Simulation summary

compound  space group  functional  remark  result
P63/mmc TiSe(10-10) on P63/mmc LiO(10-12)  -  r2SCAN+rVV10  -  shortest distance across 1.74 Å; interface dipole 0.556 eV
Mo(110) on TiO$_2$(101) (rutile type)  -  r2SCAN+rVV10  this method failed a lab check: a work of adhesion's change between two substrates  work of separation 2.50 J/m²; work of adhesion (at most twice the metal's surface energy) 2.50 J/m²; contact angle 105 degrees
Sb(0001) on TaN(001) (rock salt structure)  -  r2SCAN+rVV10  -  work of separation 1.36 J/m²; work of adhesion (at most twice the metal's surface energy) 0.601 J/m²; contact angle 0 degrees; spacing 2.69 Å
monoclinic Nb$_2$O$_5$(100)/rhombohedral CaPtF$_6$(01$\bar{1}$2) stack  -  r2SCAN+rVV10 with HSE06 band edges  -  valence offset (film less substrate) 0.603 eV; conduction offset (film less substrate) 0.0636 eV
R3c BiAlO3(11-20) on P63/mmc WS2(0001)  -  r2SCAN+rVV10  -  shortest distance across 2.73 Å; interface dipole 0.0160 eV
cubic AlPtLi$_2$  F$\bar{4}$3m  r2SCAN  -  density 7.21 g/cm³; energy above competing phases -18 meV/atom; cohesive energy 3.83 eV/atom; states at Fermi level 0.33 per eV per atom
orthorhombic Sr$_2$Ge(001)/monoclinic TaON(100) stack  -  r2SCAN+rVV10  -  work of separation 1.22 J/m²; shortest distance across 2.36 Å; interface dipole -2.73 eV
orthorhombic VNiTe$_2$  Pmna  r2SCAN  -  density 6.57 g/cm³; energy above competing phases 14 meV/atom; cohesive energy 3.88 eV/atom; states at Fermi level 0.18 per eV per atom